When a BaGaN(20-3) slab (C2/m, No. 12) is calculated with r2SCAN meta-GGA, the work function φ is 2.46 eV.

When the (100) surface of Zr5N2 (C2/c) is calculated with r2SCAN meta-GGA, the work function φ is 2.99 eV.

When a D022 TaPd3(112) slab (I4/mmm, No. 139) is calculated with DFT-LDA, the work function φ is 5.24 eV.

We ran r2SCAN+rVV10 on a HfTi2Ge(001) slab (Cmcm, No. 63) and found that its work function φ is 3.93 eV.

When a Sm2Pd5Cu5(101) slab (Pmmm, No. 47) is calculated with r2SCAN meta-GGA, the work function φ is 3.87 eV.

We ran r2SCAN meta-GGA on an Y3Cu2Al7(01-18) slab (R-3m, No. 166) and found that its work function φ is 3.94 eV.

When an YFe3(0001) slab (P63/mmc, No. 194) is calculated with r2SCAN meta-GGA, the work function φ is 2.82 eV.

We ran r2SCAN meta-GGA on a ZrPt8(211) slab (I4/mmm, No. 139) and found that its work function φ is 4.99 eV.

When a FeB-type YPt(100) slab is calculated with r2SCAN meta-GGA, the work function φ is 2.47 eV.

We ran r2SCAN meta-GGA on a Sc3Ga2Ge3(001) slab (Cmcm, No. 63) and found that its work function φ is 4.69 eV.

When the (105) surface of Sc5As4Te (Immm) is calculated with r2SCAN+rVV10, the work function φ is 3.83 eV.

We ran r2SCAN meta-GGA on a BaCu3Si2(111) slab (Cmcm, No. 63) and found that its work function φ is 2.52 eV.

When a NdPt3Al2(11-21) slab (P6/mmm, No. 191) is calculated with r2SCAN meta-GGA, the work function φ is 4.16 eV.

We ran r2SCAN meta-GGA on the (116) surface of YMn2Si2 (I4/mmm) and found that its work function φ is 3.73 eV.

We ran r2SCAN meta-GGA on a LiY3Zn2(11-22) slab (P-3m1, No. 164) and found that its work function φ is 3.10 eV.

We ran r2SCAN+rVV10 on a Rh3Tl2S2(0001) slab (R-3m, No. 166) and found that its work function φ is 4.75 eV.

We ran r2SCAN meta-GGA on a MnFe4(100) slab (Fmmm, No. 69) and found that its work function φ is 3.74 eV.

When a C49 zirconium disilicide(111) slab is calculated with r2SCAN meta-GGA, the work function φ is 4.00 eV. In the lab, ZrSi2 (Cmcm) shows a work function of 3.95 eV.

We ran r2SCAN meta-GGA on an InSn4Bi(310) slab (C2/m, No. 12) and found that its work function φ is 4.14 eV.

We ran r2SCAN meta-GGA on the (310) surface of NaPt2Zn4 (P42/mnm) and found that its work function φ is 3.95 eV.

We ran r2SCAN meta-GGA on the (112) surface of PdZn3 (I4/mmm) and found that its work function φ is 4.69 eV.

When a Th3Si2(110) slab (P4/mbm, No. 127) is calculated with r2SCAN meta-GGA, the work function φ is 2.96 eV.

When the (001) surface of tetragonal WSi2 (I4/mmm) is calculated with r2SCAN meta-GGA, the work function φ is 4.60 eV. Experimentally, WSi2 (I4/mmm) has a work function of 4.7 eV (300 K).

We ran r2SCAN meta-GGA on the (011) surface of Ba2Pd3 (Cmce) and found that its work function φ is 2.20 eV.

When a LiCu2As2(11-2) slab (C2/m, No. 12) is calculated with r2SCAN meta-GGA, the work function φ is 4.73 eV.

We ran r2SCAN meta-GGA on a NiCu2Zn(111) slab (P4/mmm, No. 123) (NM calculation) and found that its work function φ is 4.84 eV.

We ran r2SCAN meta-GGA on a Sc3As2Se(103) slab (Immm, No. 71) and found that its work function φ is 3.43 eV.

When a V2WRe(331) slab (Fm-3m, No. 225) is calculated with r2SCAN meta-GGA, the work function φ is 4.39 eV.

We ran r2SCAN meta-GGA on a Ti3Rh5(010) slab (Pbam, No. 55) and found that its work function φ is 3.89 eV.

When a Ti4ZnN2(10-11) slab (P63/mmc, No. 194) is calculated with r2SCAN meta-GGA, the work function φ is 3.79 eV.

We ran r2SCAN meta-GGA on a Cu12VAs3S16(11-20) slab (R3c, No. 161) and found that its work function φ is 5.48 eV.

When the (10-10) surface of Sc5Sb3 (P63/mcm) is calculated with r2SCAN+rVV10, the work function φ is 4.11 eV.